r2SCAN predicts that ScZrPdIn in #99 has an atomic volume of 20.2 Å³/atom.
r2SCAN+rVV10 gives InGaS3 in C2/m an atomic volume of 23.1 Å³/atom.
r2SCAN predicts that hexagonal RbMgF3 has an atomic volume of 13.9 Å³/atom.
r2SCAN+rVV10 gives La4SbAsS2 in P2/m an atomic volume of 28.6 Å³/atom.
r2SCAN gives MoFe4Al3 in P4/mmm an atomic volume of 12.8 Å³/atom.
r2SCAN predicts that ScPdGa2 in #62 has an atomic volume of 16.7 Å³/atom.
r2SCAN+rVV10 predicts that B2Cl4 in #61 has an atomic volume of 22.9 Å³/atom.
r2SCAN predicts that TaAu4 in #139 has an atomic volume of 17.5 Å³/atom.